Simulation summary

Ca₃GdTe₄ in No. 47 / r2SCAN meta-GGA / bulk modulus 44 GPa